Task: estimate the r2SCAN+rVV10 result for Pd4S (P-42_1c).
Answer: max. eigenvalue of the ω_p tensor 2.87 eV and plasma frequency spread Δω_p (max − min) 0.74 eV

Q: What does r2SCAN meta-GGA give for Pd6Tb2P (Fm-3m) (remark: 4f moments left out)?
A: The magnetic moment per atom is 0.0 μ_B/atom.

Q: What does r2SCAN meta-GGA give for PdAgRb2Cl5 (P4/mmm)?
A: The highest hole effective mass in any crystal direction is 0.675 mₑ, the vertical energy spacing from the valence band edge to the next band below is 0.82 eV, the max(m_e*, m_h*) over all directions is 0.68 mₑ and the greater of the density-of-states masses m_de and m_dh is 0.98 mₑ.

Q: What does r2SCAN+rVV10 give for HgNaCl (P4/nmm)?
A: The calculated band gap is 0.0 eV.

Q: What does r2SCAN meta-GGA give for Sc2La2SrO7 (I4/mmm)?
A: The mass density is 5.52 g/cm3, the energy relative to the most stable decomposition products is 41 meV atom⁻¹ and the cohesive energy is 6.78 eV atom⁻¹.

Q: What does r2SCAN meta-GGA give for Te4S (P3_221)?
A: The formation energy per atom is 0.0 eV atom⁻¹.

Task: estimate the r2SCAN, of the electrons alone, at long wavelengths result for TaNS (Pmmn).
Answer: Δn 1.148 and index of refraction 3.079

Task: estimate the HSE06 hybrid DFT result for LaF3 (P6_3cm).
Answer: calculated band gap 9.8 eV
When LaF3 (P-3c1) is measured, the band gap is 10.0 eV (approximate).

Q: What does PBEsol+DMFT on the frontier bands at 600 K, paramagnetic give for CrCs2Cl6 (I4/mmm) (kelvin: 600)?
A: The paramagnetic gap from DMFT on the frontier bands is 3.0 eV, the paramagnetic-state persistent on-site moment (one Cartesian component) from dynamical mean-field theory on the frontier bands is 2 Bohr magnetons and the instantaneous on-site magnetic moment along a single axis from dynamical mean-field theory applied to the frontier bands is 2 Bohr magnetons.

Task: estimate the r2SCAN meta-GGA result for TiYO3Cl (P4/nmm).
Answer: magnetic moment per atom 0.0 μ_B/atom

Task: estimate the r2SCAN meta-GGA result for ThGeO4 (I4_1/amd).
Answer: high-frequency dielectric constant 3.73, frequency of the lowest-lying optical mode 107 cm^-1, highest Γ-point phonon frequency including LO–TO splitting 832 cm^-1 and spectral width with ε′ < 0 between 770 and 1250 cm⁻¹ 44 cm^-1

Task: estimate the the learned potential PET-MAD, at its own relaxed structure and not DFT's result for NaLaGeTe4 (P21).
Answer: volume after relaxation with a machine learning potential 35.72 Å³ per atom, MLIP formation energy (MLIP-relaxed structures) -0.959 eV atom⁻¹ and machine-learned force field energy above the hull of competing phases at MLFF-optimised geometries 63 meV atom⁻¹